DFT results

tungsten molybdenum sulfide (WMoS4) (Pm), (001) in-plane biaxial strain of +2.4% by PBE+D3(BJ) -> volume per atom 18 Å³/atom